First-principles data

HCl on Al-terminated Ni2Al3(10-11) by rev-vdW-DF2 (remark: some starts fell apart, so it may be short-lived) → adsorption zero-point energy difference, adsorbed minus free state 0.01 eV, sum of net atomic Bader charges over the adsorbate -0.13 e, adsorption-induced work function shift Δφ for a surface area of 1.21 nm² per adsorbate 0.04 eV, harmonic ν_max of the adsorbate 2227 cm⁻¹
SiCl2 on Rh(100) by rev-vdW-DF2 (remark: some starts fell apart, so it may be short-lived) → adsorption zero-point energy difference, adsorbed minus free state 0.04 eV, sum of net atomic Bader charges over the adsorbate 0.36 e, adsorption-induced work function shift Δφ for a surface area of 1.16 nm² per adsorbate -0.04 eV, harmonic ν_max of the adsorbate 559 cm⁻¹
Al[CH3C(NCH3)2](CH3)2 adsorbed at the Al-terminated (100) facet of NiAl, Me-amd: N,N'-dimethylacetamidinate by rev-vdW-DF2 (remark: some starts fell apart, so it may be short-lived) → adsorption zero-point energy difference, adsorbed minus free state 0.02 eV, adsorption-induced work function shift Δφ for a surface area of 1.0 nm² per adsorbate -0.64 eV, harmonic ν_max of the adsorbate 3024 cm⁻¹
CH3CHCH2 adsorbed on the ZrAl3(110) surface, D0₂₃ structure, Al-terminated by rev-vdW-DF2 → adsorption zero-point energy difference, adsorbed minus free state 0.01 eV, sum of net atomic Bader charges over the adsorbate -1.35 e, adsorption-induced work function shift Δφ for a surface area of 1.47 nm² per adsorbate 0.17 eV, harmonic ν_max of the adsorbate 2966 cm⁻¹